Calculated properties

| Compound | Space group | Theory | Remark | Formation enthalpy [eV/atom] |
|---|---|---|---|---|
| IrAu3 | #221 | PET-OMat-S (machine-learned potential) | - | 0.3 |
| CdHg3S4 | #7 | PET-OMAD-S (machine-learned potential) | - | -0.3 |
| Ba3C | Cmme | DFT (r2SCAN) | - | 0.5 |
| Hg3Zn3Se4Te2 | #8 | SG4 | - | -0.3 |
| Co4ZnGaN2 | #187 | DFT (r2SCAN) | - | 0.1 |
| HfAl12 | #225 | DFT (r2SCAN) | - | 0.7 |
| TaMo2PtSe8 | #10 | SOGGA | doubtful: it includes the strain energy of another functional's geometry | -0.4 |
| Zr6GeSb | #200 | DFT (LDA) | - | -0.5 |